Simulation summary

A 2D slab of ordered AlTe$_{0.5}$Se$_{0.5}$ (No. 160) (1L) was studied in r2SCAN+rVV10, where its calculated smallest direct gap equals 2.484 eV. Within SevenNet-l3i5 (machine-learned potential), a neutral vacant O site (Va$_\text{O}$) in double perovskite Ba$_{2}$LiOsO$_{6}$ (30 atoms per supercell, pure elements as reference) is found to have a formation energy of 2.44 eV. Within HSE06@PBE, scheelite-type BaWO$_{4}$ (No. 88) is found to have a calculated smallest direct gap of 6.468 eV. Neutral H in an interstitial position (H$_\text{i}$) in ordered NbS$_{1.5}$Te$_{0.5}$ (No. 31) (supercell size: 24 atoms) was studied in PBE+D3(BJ), where its largest shift of a host atom equals 0.146 Å. O incorporated on the N sublattice (O$_\text{N}$) (site 2 of 5) in ordered Ga$_{0.2}$Al$_{0.8}$N (No. 160) (dopant: O, 20%) was studied in r2SCAN, where its calculated widest gap near the Fermi level equals 1.734 eV and its calculated gap between filled and empty levels equals 0.000 eV. KNaH2S2 (Pm) was studied in r2SCAN, where its hole mass (harmonic mean over directions) equals 1.018 m_e. Within LDA (VWN), ordered Ta$_{0.5}$Nb$_{0.5}$Se$_{4}$ (No. 89) is found to have a density of states within about 0.4 eV of the Fermi level of 0.277 states/eV per atom. Within HSE06, the (11-20) surface of In3Ga2P2As3 (R3m) (8.2 Å film) is found to have an ionization energy of 5.46 eV. A 2D slab of ordered In$_{0.5}$Ga$_{0.5}$S$_{0.5}$Se$_{0.5}$ (No. 160) (N = 2 layers) was studied in LDA (remark: doubtful), where its electron affinity equals 4.15 eV. Within PBE, TiMo2Co2Si3 (Cmcm) (remark: doubtful: the cell and its end members may not have kept one structure) is found to have an energy of mixing from Ti3Co2Si3 and Mo3Co2Si3 in the Cmcm structure of -59.43 meV/atom. N incorporated on the S sublattice (N$_\text{S}$) (site 2 of 4) in SnPtS$_{4}$ (No. 156) (dopant: N, 25%) was studied in PBE+D3(BJ) (remark: doubtful), where its net spin moment of the cell equals 0.471 μB and its largest spin moment on one atom equals 0.169 μB. The (100) surface of LuNi2B2C (I4/mmm) (5.1 Å film) was studied in MACE-MPA-0 (machine-learned potential), where its surface energy equals 2.08 J/m2.